ZrTi4Ru5 [P4/mmm] by r²SCAN => colour CIELAB (L*) 81, colour CIELAB (a*) 1, colour CIELAB (b*) -3, colour CIELAB (C*) 3
F6 Hg3 Nb1 [P3̄1m, no. 162] by r2SCAN+rVV10 => colour CIELAB (L*) 84, colour CIELAB (a*) 0.00, colour CIELAB (b*) 2, colour CIELAB (C*) 2
Cu1 Ru1 Sc1 Zr1 [F4̄3m, no. 216] by r²SCAN => colour CIELAB (L*) 75, colour CIELAB (a*) 3, colour CIELAB (b*) 4, colour CIELAB (C*) 5
Al3 Ga1 Zn2 [P6₃/mmc, no. 194] by r²SCAN => colour CIELAB (L*) 96, colour CIELAB (a*) -1, colour CIELAB (b*) 1, colour CIELAB (C*) 1